Simulation summary

danburite (CaSi2B2O8) | r2SCAN meta-GGA | b-axis hole effective mass 9.0 mₑ | a-axis hole mass mh,a 19 mₑ | c-axis hole effective mass 24 mₑ
KCuF6 (C2/m) | r2SCAN meta-GGA | b-axis hole effective mass 2.8 mₑ | effective mass of holes at 14° to the ab-plane normal 3.3 mₑ | m* of holes at 14° from the a-axis 26 mₑ
BN (P-6m2, No. 187) | r2SCAN+rVV10 | mh* (ab plane) 1.3 mₑ | c-axis hole effective mass 12 mₑ
AlVSbO6 (P42nm, No. 102) | r2SCAN+U | mh* (ab plane) 12 mₑ | c-axis hole effective mass 14 mₑ
Y3GaO6 (Cmc21) | r2SCAN meta-GGA | c-axis hole effective mass 0.84 mₑ | b-axis hole effective mass 10 mₑ | a-axis hole mass mh,a 16 mₑ
Rb2Ba(CO3)2 (R-3m, No. 166) | r2SCAN meta-GGA | mh* (ab plane) 2.6 mₑ | c-axis hole effective mass 20 mₑ
Sr2Co2O5 (P4/mmm, No. 123) | r2SCAN+U | mh* (ab plane) 3.2 mₑ | c-axis hole effective mass 12 mₑ
CsBaSiO3(OH) (P21) | r2SCAN meta-GGA | b-axis hole effective mass 6.8 mₑ | m* of holes at 7° from the normal to (100) 17 mₑ | hole eff. mass (7° from c) 38 mₑ
CaCeN2 (R-3m, No. 166) | r2SCAN meta-GGA | mh* (ab plane) 1.2 mₑ | c-axis hole effective mass 4.0 mₑ
YSbO4 (I41/a) | r2SCAN meta-GGA | mh* (ab plane) 5.5 mₑ | c-axis hole effective mass 5.0 mₑ
MgWO4 (C2/c, No. 15) | r2SCAN meta-GGA | mh* at 14° from [10−1] 2.1 mₑ | b-axis hole effective mass 3.4 mₑ | mh* at 30° from [101] 4.0 mₑ
KAgScCl6 (C2) | r2SCAN+rVV10 | b-axis hole effective mass 2.3 mₑ | a-axis hole mass mh,a 14 mₑ